Formula & Space group & Case & Method & Remark & Result \\
\hline
InGa2As3 & C2221 & (110) surface, 11.0 Å film & HSE06 & - & ionization energy 4.89 eV \\
tetrataenite (NiFe) & - & nickel-site gold, 1 in 16 & r2SCAN & - & a 2.526 angstrom; lattice parameter c 3.573 angstrom; ⟨d⟩ from the doped site to its 12 NNs 2.596 angstrom; ΔV_atom/V_atom 2.149 % \\
Rh3S8 & R-3 & sulfur-site bromine (4-fold site), 1 in 24 & PBEsol & - & average DOS within approximately ±0.4 eV of the Fermi level 0.256 states/eV per atom \\
V2GaC & P63/mmc & - & rev-vdW-DF2 & doubtful: it includes the strain energy of another functional's geometry & formation energy -0.56 eV per atom \\